Computed values

Within r²SCAN, with HSE06's ε∞, NdVO3 (Pnma) is found to have a top of the phonon spectrum at Γ with the LO–TO correction applied of 709 cm⁻¹.

Within r²SCAN+U, with HSE06's ε∞, orthorhombic CaVO$_{3}$ is found to have a top of the phonon spectrum at Γ with the LO–TO correction applied of 817 cm⁻¹.

Within r²SCAN, with HSE06's ε∞, Ag$_{7}$Cu(P$_{2}$O$_{7}$)$_{4}$ (C2) is found to have a top of the phonon spectrum at Γ with the LO–TO correction applied of 1238 cm⁻¹.

Ba2CrTaO6 (P63/mmc) was studied in r²SCAN, with PBEsol+U's ε∞, where its top of the phonon spectrum at Γ with the LO–TO correction applied equals 833 cm⁻¹.

Within r²SCAN+U, with HSE06's ε∞, Mg3NiO4 (Pm-3m) is found to have a top of the phonon spectrum at Γ with the LO–TO correction applied of 681 cm⁻¹.

La3SmFe4O12 (Pm, no. 6) was studied in r²SCAN+U, with HSE06's ε∞, where its top of the phonon spectrum at Γ with the LO–TO correction applied equals 663 cm⁻¹.

K$_{2}$V$_{3}$O$_{8}$ fresnoite was studied in r²SCAN, with HSE06's ε∞, where its top of the phonon spectrum at Γ with the LO–TO correction applied equals 1051 cm⁻¹.

SrNi$_{4}$O$_{8}$ (R$\bar{3}$m) was studied in r²SCAN+U, with HSE06's ε∞, where its top of the phonon spectrum at Γ with the LO–TO correction applied equals 673 cm⁻¹.

Within r²SCAN+rVV10, with PBEsol's ε∞, GdBiTe3 (R3m) is found to have a top of the phonon spectrum at Γ with the LO–TO correction applied of 159 cm⁻¹.

GdNbO4 (C2/c) was studied in r²SCAN, with HSE06's ε∞, where its top of the phonon spectrum at Γ with the LO–TO correction applied equals 849 cm⁻¹.